First-principles data

Calculations on one Br atom on free-standing graphene with a divacancy (where it lands) with RPBE-D3(0) on r2SCAN+rVV10 geometries (remark: the spin state depends on the k-mesh) yield a net spin magnetic moment μ_s of 0.00 Bohr magnetons.
Calculations on the oxygen-vacancy–fluorine complex near the interface of o-Hf0.5Zr0.5O2(100) grown on a-SiO2 (at a depth of 0.6 Å in amorphous SiO2 from interface 1) with hybrid DFT (HSE06) (remark: one site in one model) yield a net spin magnetic moment in charge state 0 of 1 Bohr magnetons, a F–Hf bond length, the shortest bond of the F atom, in charge state 0 of 1.936 angstrom, an IAO-based partial atomic charge on F at total charge 0 of -0.51 e and a Hirshfeld spin moment of the Si atom carrying the most spin, charge state 0 of 0.57 Bohr magnetons.
Calculations on a Si dangling bond (backed by three O) with B in place of the Si near the interface of nitrided SiO2 on Si(001) (5.9 Å into the amorphous SiO2 from interface 1) with hybrid DFT (HSE06) (remark: one site in one model) yield a net spin magnetic moment in charge state 0 of 0.00 Bohr magnetons, a B–O bond length, the shortest bond of the B atom, in charge state 0 of 1.370 angstrom and an IAO-based partial atomic charge on B at total charge 0 of 0.73 e.
With hybrid DFT (HSE06), we obtain for a Si dangling bond (backed by two Si and one Ge) with added Cl near the interface of HfO2/SiO2 on Si0.5Ge0.5(001) strained to Si (0.6 Å from interface 1 into the Si0.5Ge0.5, whose upper (001) face abuts SiO2) (remark: one site in one model) a net spin magnetic moment in charge state 0 of 0.00 Bohr magnetons, a Cl–Si bond length, the shortest bond of the Cl atom, in charge state 0 of 2.069 angstrom and an IAO-based partial atomic charge on Cl at total charge 0 of -0.28 e.
Calculations on interstitial O near the a-HfO2/a-In2O3 interface (1.7 Å into the amorphous HfO2 from interface 2, bonded to 2 In + 1 O at charge +2, bonded to 2 Hf + 1 In at charge -2) with hybrid DFT (HSE06) (remark: one site in one model) yield a net spin magnetic moment in charge state 0 of 0.00 Bohr magnetons, a shortest bond length of the O atom, to O, charge state 0 of 1.458 angstrom and an IAO-based partial atomic charge on O at total charge 0 of -0.40 e.
Calculations on defect complex of an oxygen vacancy and an added sulfur atom near the a-HfO2/a-InGa3Zn2O8 heterointerface (at a depth of 0.7 Å in amorphous InGa3Zn2O8 from interface 1) with hybrid DFT (HSE06) (remark: one site in one model) yield a net spin magnetic moment in charge state +6 of 0.00 Bohr magnetons, a S–O bond length, the shortest bond of the S atom, in charge state +6 of 1.480 angstrom and an IAO-based partial atomic charge on S at total charge +6 of 1.71 e.
Calculations on an O vacancy with added F near the interface of SiO2 on Si0.75Ge0.25(001) strained to Si (0.4 Å into the amorphous SiO2 from interface 1) with hybrid DFT (HSE06) (remark: one site in one model; its depth differs with its charge) yield a net spin magnetic moment in charge state -1 of 0.00 Bohr magnetons, a F–Si bond length, the shortest bond of the F atom, in charge state -1 of 1.586 angstrom and an IAO-based partial atomic charge on F at total charge -1 of -0.55 e.
Calculations on a Ge vacancy near the interface of SiO2 on Si0.5Ge0.5(001) strained to Si (4.9 Å into the Si0.5Ge0.5 from interface 1, at a site bonded to 2 Ge + 2 Si) with hybrid DFT (HSE06) (remark: one site in one model) yield a net spin magnetic moment in charge state +1 of 1 Bohr magnetons, a shortest distance between neighboring atoms across the vacancy, Si-Ge, charge state +1 of 3.07 angstrom and a Hirshfeld spin moment of the Si atom carrying the most spin, charge state +1 of 0.50 Bohr magnetons.
Calculations on defect complex of an oxygen vacancy and an added sulfur atom near the a-Al2O3/a-InGaZnO4 heterointerface (at a depth of 0.6 Å in amorphous Al2O3 from interface 1) with hybrid DFT (HSE06) (remark: one site in one model; its depth differs with its charge) yield a net spin magnetic moment in charge state +5 of 1 Bohr magnetons, a S–O bond length, the shortest bond of the S atom, in charge state +5 of 1.468 angstrom, an IAO-based partial atomic charge on S at total charge +5 of 1.31 e and a Hirshfeld spin moment of the S atom carrying the most spin, charge state +5 of 0.45 Bohr magnetons.
Calculations on a V_N–F complex near the Si3N4/polar Al0.25Ga0.75N interface (interface 1: metal-face Al0.25Ga0.75N(0001)/Si3N4, 3.9 Å into Al0.25Ga0.75N) with hybrid DFT (HSE06) (remark: one site in one model) yield a net spin magnetic moment in charge state +1 of 1 Bohr magnetons, a F–Ga bond length, the shortest bond of the F atom, in charge state +1 of 2.012 angstrom, an IAO-based partial atomic charge on F at total charge +1 of -0.42 e and a Hirshfeld spin moment of the Ga atom carrying the most spin, charge state +1 of 0.36 Bohr magnetons.
With hybrid DFT (HSE06), we obtain for an O vacancy with 2 N in place of 2 O beside it near the interface of Al2O3 on As-terminated In0.5Ga0.5As(001) (1.0 Å into amorphous Al2O3 from interface 1, the upper As-terminated In0.5Ga0.5As(001) face against Al2O3) (remark: one site in one model; its depth differs with its charge) a net spin magnetic moment in charge state 0 of 0.00 Bohr magnetons.
Calculations on C_i near the SiO2/4H-SiC(11-20) interface (host: amorphous SiO2, depth from interface 2: 4.6 Å, coordination at charge +2: 1 O + 1 Si, at charge -2: 1 O + 2 Si) with hybrid DFT (HSE06) (remark: one site in one model; its rebonding leaves an atom further out short of a bond) yield a net spin magnetic moment in charge state +2 of 0.00 Bohr magnetons, a C–O bond length, the shortest bond of the C atom, in charge state +2 of 1.109 angstrom and an IAO-based partial atomic charge on C at total charge +2 of 0.33 e.